Calculated properties

Calculations on an ordered monolayer of the alkyne C6H10 (C-H* + R-C≡CH → C-CH=CHR*, R = butyl) on fully H-terminated diamond (111), i.e. one H atop each top-layer C (3.65 molecules per nm², 1 per cell) with rev-vdW-DF2 (remark: this kind of calculation missed its lab check; such changes were mostly too negative) yield a change in work function on coating (the step in the vacuum level, with no band bending) of -0.47 eV. Calculations on As substituting for Ga near the interface of Al₂O₃ with the cation-terminated In₀.₅Ga₀.₅As(001) surface (0.6 Å into the In0.5Ga0.5As from interface 1, the upper cation-terminated (001) face of In0.5Ga0.5As against Al2O3, at a site bonded to 2 As + 2 O) with TASK (remark: one site in one model; a metastable level in HSE06; not converged with the cell's size; the same calculation in HSE06 missed its lab check) yield a transition level above valence band of In0.5Ga0.5As (+2/+1) of 0.34 eV. With HSE06 on r²SCAN geometries, we obtain for an O atom (bonded to 1 In, 2 Ga and 1 Zn; 3.34 Å from the defect) at two interstitial H from a split H2 (charge 0; as one H on metal and a hydroxyl; the metals nearest to either H are Zn at 1.7 Å, Zn at 1.8 Å, Zn at 2.2 Å, In at 2.6 Å and In at 2.8 Å) in amorphous phase of In-Ga-Zn-O with 2:1:3 cation stoichiometry (remark: such values missed their lab check; a learned potential made the glass) a quadrupole coupling C_Q of ¹⁷O of 3.58 MHz. Calculations on the gas-phase silylation MoH2(EtCp)2 + SiH4 → MoH(EtCp)2(SiH3) + H2 with r²SCAN-D4//ωB97X-D3(BJ) (remark: not checked against measurements) yield a reaction enthalpy at 298 K of -26.2 kJ/mol. Calculations on Sc at the Σ17 (530)[001] symmetric tilt grain boundary in bcc Mo (substituting for Mo, 1.15 solute atoms per nm²) with LAK + Landauer transport (remark: the same calculation in r2SCAN missed its lab check on pure metals' clean boundaries; may not be converged) yield a specific resistance added to the clean boundary's of 0.051 fΩ m², a specific resistance of 0.987 fΩ m², a mean electron reflection probability of 53.3 % and a Landauer conductance per area of 0.5395 ×10¹⁵ S/m². Calculations on an ordered monolayer of the phosphonic acid C12H27O3P (R-PO(OH)2 → RPO3H* + ½ H2, R = dodecyl) on bare WC(0001), ending in W (3.9 molecules per nm², 2 per cell) with BEEF-vdW on rev-vdW-DF2 geometries (remark: not checked against measurements) yield a reaction energy per molecule (from the uncoated surface and the gas, negative if favourable) of -3.01 eV and a work function of the uncoated surface of 5.11 eV. With DD-RSH-CAM, we obtain for substitutional Sb on the Pb site in rock-salt PbSe a distance from the Sb atom to its nearest neighbour, Se (charge +1) of 2.68 Å and a displacement of the Sb atom from the lattice site (charge +1) of 0.21 Å. Calculations on the elementary step Zn(C₂H₅)₂F* + * → Zn(C₂H₅)₂* + F* on W(110) with harmonic transition-state theory on RPBE//rev-vdW-DF2 (remark: an adsorbate has partly split; further bonds break past the saddle) yield a log10 of the forward rate constant in s⁻¹ (200 °C) of 13.0, a log10 of the forward rate constant in s⁻¹ (300 °C) of 13.1 and a log10 of the forward rate constant in s⁻¹ (400 °C) of 13.1. Calculations on substitutional C on the N site adjacent to substitutional B on the Al site in w-AlN (charge +2, spin 1/2, about Cs symmetry) with PBEsol on HSE06 geometries yield a net spin on all the Al atoms of 0.16 electrons, a net spin on all the B atoms of 0.00 electrons, a net spin on all the C atoms of 0.57 electrons and a net spin on all the N atoms of 0.28 electrons. With r²SCAN ΔSCF on r²SCAN+rVV10 geometries, we obtain for a Cl atom (bonded to Mo; one of 2 alike) of intact adsorbed MoO2Cl2 on Ge(100)-(2×1), with one OH and one H on each dimer, and every OH on the same side of the row (coverage 0.78 per nm²) (remark: its lab check passed, but had no case like this; less sure, as electrons probably drifted into a level that the hole pulls down) a core-level Cl 2p3/2 binding energy (from the vacuum level of the adsorbate-free surface, calibrated to one measured line) of 203.57 eV. Calculations on an F atom (bonded to 3 Zr of the surface) of reacted CF2 (split into CF (on O and Zr) and F (on Zr)) on pristine monoclinic ZrO₂(1̄11) (coverage 0.75 per nm²) with PBEsol ΔSCF on r²SCAN+rVV10 geometries (remark: not checked against measurements; other products may be lower) yield a core-level F 1s binding-energy shift (relative to F bonded to C in gaseous CF2) of -6.51 eV. Calculations on the band of the skeletal bend at CH2 bonded to C and two Ru (mixed with the symmetric Ru-C stretch of CH2 bonded to C and two Ru; one mode per cell) at the reacting site after the step Et* → CH2=CH2* + H* (earlier: Et is adsorbed alone) on clean Ru(0001) (1.0 nm² cell) with rev-vdW-DF2 (remark: not checked against measurements; the product may have lower forms) yield an infrared intensity (per cell, field normal to the surface) of 0.0 km/mol. With rev-vdW-DF2, we obtain for a lone nickel adatom on otherwise adsorbate-free β-Si₃N₄(0001) (remark: the same calculation in r2SCAN+rVV10 missed its lab check on metal adatoms; the program warned about an electronic state; functionals disagree on its spin; the surface is metastable, as it has a lower form) an adsorption energy from the free atom (negative if bound) of -4.534 eV. With ωB97M-V/SMD//B3LYP-D4, we obtain for the breaking of the Si-O bond in a cluster model of SiO₂, Si(OSiH₃)F₂-OSiH₃, on reaction with HF in the aqueous phase (2 further explicit waters, etchant at 1 mol/L, associative path) (remark: this method missed its lab check) a gas-phase electronic part of the Gibbs energy barrier at 25 °C of -15.7 kJ/mol, a continuum solvation part of the Gibbs energy barrier at 25 °C of -7.3 kJ/mol, a zero-point part of the Gibbs energy barrier at 25 °C of 6.7 kJ/mol and a thermal enthalpy part of the Gibbs energy barrier at 25 °C of -3.4 kJ/mol. With HSE06-D3(BJ)//r²SCAN+rVV10, we obtain for the reaction GaI2* + F* + SiI4(g) → GaI3* + SiFI3(g) at the added Ga atom (originally bonded to 6 F) on GaF₃(011̄2) with a single GaF₃ unit added (2.01 nm² cell) (remark: not checked against measurements; a state may be metastable) a reaction energy of the ligand's uptake of -0.66 eV. With one-shot HSE06 on r²SCAN+rVV10 orbitals and geometries, we obtain for an isolated slab with 6 metal-atom layers built from bulk P21/c HfO₂ in the (001) orientation (2×1 cell, bare, doped with 1 Mg for Hf and 1 O vacancy per 53 Å² cell, dopants in the middle layers) (remark: not checked against measurements; the k-mesh can miss a band edge) an ionisation energy (face with the higher vacuum level) of 8.18 eV, an ionisation energy (face with the lower vacuum level) of 7.56 eV, an electron affinity (face with the higher vacuum level) of 3.42 eV, an electron affinity (face with the lower vacuum level) of 2.80 eV and a theoretical band gap (counting any surface states) of 4.76 eV.